At the HSE06 on r²SCAN geometries level, a Zn atom (bonded to 3 O; to 4 O without the defect; 3.21 Å from the defect) at interstitial H (charge -1; as a hydroxyl; nearest metals Zn at 2.2 Å, Zn at 2.4 Å, In at 2.6 Å, In at 2.6 Å and In at 2.7 Å) in amorphous In-Zn oxide (In:Zn = 1:1) (remark: such values missed their lab check; a learned potential made the glass; metals trap two of the electrons, and in HSE06 such forms are almost never as stable as charge +1; includes a lasting rearrangement of the glass) shows a C_Q(⁶⁷Zn) of 23.8 MHz.
At the r2SCAN meta-GGA level, a Zn atom (neighbours O at 1.91, 1.99, 2.09 and 2.26 Å; H at 1.81 Å; nearest metal Zn at 2.81 Å; 1.81 Å from the defect) at an O vacancy holding one H (charge +1; as H on metal; the missing O was bonded to 2 In, 1 Ga and 1 Zn; nearest metals In at 2.1 Å, Zn at 2.2 Å, Ga at 2.2 Å, In at 2.8 Å and Ga at 3.3 Å) in amorphous InGaZnO4 (cooled at 3 K/ps) (remark: such values missed their lab check; a learned potential made the glass; includes a lasting rearrangement of the glass) shows a C_Q(⁶⁷Zn) of 22.2 MHz and a η<sub>Q</sub> of 0.54.
According to HSE06 on r²SCAN geometries, a Zn atom (bonded to 4 O; 3.79 Å from the defect) at interstitial H (charge -1; as H on metal; nearest metals In at 1.9 Å, In at 2.0 Å, In at 2.7 Å, Zn at 2.9 Å and In at 3.2 Å) in amorphous InGaZnO_x (In/Ga/Zn molar ratio 3/1/1) (remark: such values missed their lab check; a learned potential made the glass; usually not the lowest form at this charge; includes a lasting rearrangement of the glass) has a C_Q(⁶⁷Zn) of 21.8 MHz.
At the LAK on r²SCAN geometries level, a Zn atom (bonded to 5 O; 3.54 Å from the defect) at an O vacancy (charge +2; the missing O was bonded to 2 Ga and 2 Zn; nearest metals Ga at 2.2 Å, Ga at 2.4 Å, Zn at 2.5 Å, Zn at 2.7 Å and Ga at 3.0 Å) in amorphous Ga-Zn-O with Ga:Zn = 5:1 (remark: such values missed their lab check; a learned potential made the glass; includes a lasting rearrangement of the glass) shows a C_Q(⁶⁷Zn) of 21.5 MHz.
At the HSE06 on r²SCAN geometries level, a Zn atom (bonded to 4 O; to 5 O without the defect; 2.12 Å from the defect) at an O vacancy (charge 0; the missing O was bonded to 1 In and 3 Zn; nearest metals Zn at 1.7 Å, Zn at 1.8 Å, Zn at 2.1 Å, In at 2.2 Å and Zn at 2.9 Å) in amorphous In-Zn oxide (In:Zn = 1:5) (remark: such values missed their lab check; a learned potential made the glass; it may ionize in a larger cell) shows a C_Q(⁶⁷Zn) of 28.0 MHz.
According to LAK on r²SCAN geometries, a Zn atom (bonded to 4 O; 3.76 Å from the defect) at an O vacancy (charge 0; the missing O was bonded to 4 Zn; nearest metals Zn at 1.5 Å, Zn at 1.5 Å, Zn at 1.8 Å, Ga at 2.9 Å and Zn at 3.0 Å) in amorphous Ga-Zn-O with Ga:Zn = 1:2 (remark: such values missed their lab check; a learned potential made the glass) has a C_Q(⁶⁷Zn) of -9.0 MHz.
At the r2SCAN meta-GGA level, a Zn atom (bonded to 4 O; 2.26 Å from the defect) at interstitial H (charge -1; as a hydroxyl; nearest metals Zn at 2.2 Å, Zn at 2.3 Å, In at 2.5 Å, In at 2.6 Å and In at 2.6 Å) in amorphous In-Zn-O with In:Zn = 1:3 (remark: such values missed their lab check; a learned potential made the glass; it may ionize in a larger cell; metals trap two of the electrons, and in HSE06 such forms are almost never as stable as charge +1; includes a lasting rearrangement of the glass) shows a C_Q(⁶⁷Zn) of 9.3 MHz and a η<sub>Q</sub> of 0.79.
According to LAK on r²SCAN geometries, a Zn atom (bonded to 4 O at 2.03 to 2.11 Å) in amorphous InGaZnO_x (In/Ga/Zn molar ratio 3/2/1) (defect-free, melt-quenched sample 2) (remark: such values missed their lab check; a learned potential made the glass) has a C_Q(⁶⁷Zn) of 15.6 MHz.
At the r2SCAN meta-GGA level, a Zn atom (bonded to 4 O at 1.99 to 2.04 Å) in amorphous Ga-Zn-O with Ga:Zn = 2:1 (defect-free, melt-quenched sample 1) (remark: such values missed their lab check; a learned potential made the glass) shows a C_Q(⁶⁷Zn) of -9.7 MHz and a η<sub>Q</sub> of 0.64.
At the r²SCAN with semicore states level, a Zn atom (bonded to 5 O at 1.91 to 2.19 Å) in amorphous InGaZnO_x (In/Ga/Zn molar ratio 1/1/4) (defect-free, melt-quenched sample 3) (remark: such values missed their lab check; a learned potential made the glass) shows a C_Q(⁶⁷Zn) of -14.7 MHz.
According to LAK on r²SCAN geometries, a Zn atom (bonded to 4 O; 3.76 Å from the defect) at an O vacancy holding one H (charge +1; as H on metal; the missing O was bonded to 3 In and 1 Zn; nearest metals In at 1.9 Å, Zn at 2.0 Å, In at 2.5 Å, In at 3.1 Å and Zn at 3.5 Å) in amorphous InGaZnO_x (In/Ga/Zn molar ratio 4/2/3) (remark: such values missed their lab check; a learned potential made the glass) has a C_Q(⁶⁷Zn) of 9.7 MHz.
At the LAK on r²SCAN geometries level, a Zn atom (bonded to 4 O; 3.93 Å from the defect) at interstitial H (charge -1; as a hydroxyl; nearest metals Ga at 2.3 Å, Zn at 2.4 Å, Zn at 2.5 Å, Zn at 2.5 Å and In at 3.1 Å) in amorphous InGaZnO_x (In/Ga/Zn molar ratio 1/1/2) (remark: such values missed their lab check; a learned potential made the glass; it may ionize in a larger cell; metals trap two of the electrons, and in HSE06 such forms are almost never as stable as charge +1) shows a C_Q(⁶⁷Zn) of 22.3 MHz.
At the HSE06 on r²SCAN geometries level, a Zn atom (bonded to 4 O; 3.96 Å from the defect) at interstitial H (charge -1; as H on metal; nearest metals In at 1.8 Å, Ga at 2.2 Å, Zn at 2.3 Å, In at 3.1 Å and In at 3.3 Å) in amorphous In-Ga-Zn oxide (In:Ga:Zn = 3:1:2) (remark: such values missed their lab check; a learned potential made the glass; usually not the lowest form at this charge) shows a C_Q(⁶⁷Zn) of 22.9 MHz.
At the LAK on r²SCAN geometries level, a Zn atom (neighbours O at 1.91, 1.94 and 1.95 Å; H at 1.70 Å; nearest metal In at 2.87 Å; 1.7 Å from the defect) at an O vacancy holding one H (charge -1; as H on metal; the missing O was bonded to 2 In and 2 Zn; nearest metals Zn at 1.9 Å, Zn at 2.0 Å, In at 2.2 Å, In at 2.4 Å and Zn at 3.3 Å) in amorphous In-Zn-O with In:Zn = 1:2 (remark: such values missed their lab check; a learned potential made the glass; it may ionize in a larger cell; metals trap two of the electrons, and in HSE06 such forms are almost never as stable as charge +1) shows a C_Q(⁶⁷Zn) of -16.3 MHz and a η<sub>Q</sub> of 0.61.
At the LAK on r²SCAN geometries level, a Zn atom (bonded to 5 O; 3.92 Å from the defect) at an O vacancy holding one H (charge +1; as H on metal; the missing O was bonded to 2 In, 1 Ga and 1 Zn; nearest metals Ga at 1.7 Å, In at 2.1 Å, In at 2.6 Å, Zn at 2.6 Å and Ga at 3.7 Å) in amorphous InGaZnO_x (In/Ga/Zn molar ratio 1/3/2) (remark: such values missed their lab check; a learned potential made the glass) shows a C_Q(⁶⁷Zn) of 11.3 MHz.
According to LAK on r²SCAN geometries, a Zn atom (bonded to 4 O at 1.87 to 2.11 Å) in amorphous Ga-Zn-O with Ga:Zn = 1:1 (defect-free, melt-quenched sample 2) (remark: such values missed their lab check; a learned potential made the glass) has a C_Q(⁶⁷Zn) of -25.1 MHz.